DFT results

Crystal  Space group  System  Method  Remark  Maximum zone-center phonon frequency (no LO-TO splitting) [cm⁻¹]  experiment
SnPbSSe  Pmm2  -2.25% (001) biaxial strain  LDA  without LO-TO splitting  155  -
TiNi2Ag  Fm-3m  -  MACE-MPA-0 (machine-learned potential)  without LO-TO splitting  200  -
rock-salt strontium sulfide  Fm-3m  uniaxially strained by +2% along [001]  PBEsol+D3(BJ)  without LO-TO splitting  205  unstrained SrS (Fm-3m): zone-centre TO phonon = 185 cm⁻¹
HfTiGe2Si2  C2  -  PET-OMat-S (machine-learned potential)  without LO-TO splitting  348  -